First-principles data

[optB86b-vdW] 5-layer stack of WSe2 in AbA BaB CbC BcB CbC stacking, sites labeled bottom to top, uppercase for anions and lowercase for cations (remark: not checked against measurements): valence band edge Ev relative to the vacuum above the top surface = -5.032 eV, conduction band edge with respect to the vacuum level above the slab = -3.979 eV